DFT results

Crystal & Space group & Case & Method & Remark & ρ$_{res}$ [μΩ-cm] & Specific residual resistivity of the defects ρ$_{0}$/c [μΩ cm per % of sites] \\
\hline
TiSi2 & Fddd & randomly placed Cl atoms on Si sites, 11.9 per 100 lattice sites, or 18% of the Si sites, atoms at rest, averaged over directions & LDA + Kubo-Greenwood on PBEsol geometries & - & 165 & 14 \\
NiAl & Pm-3m & randomly placed Zr atoms on Al sites, 2.8 per 100 lattice sites, or 6% of the Al sites, atoms at rest, averaged over directions & PBEsol + Kubo-Greenwood & - & 25.3 & 8.9 \\
CuAl2 & I4/mcm & randomly placed Ga atoms on Al sites, 24.8 per 100 lattice sites, or 37% of the Al sites, atoms at rest, averaged over directions & r²SCAN + Kubo-Greenwood on PBEsol geometries & may be somewhat high, as the method gives the perfect crystal a resistivity too & 4.7 & 0.19 \\
W & #229 & random substitution of tungsten by rhodium, 3.0 per 100 lattice sites, atoms at rest, averaged over directions & PBEsol + Kubo-Greenwood & - & 18.7 & 6.2 \\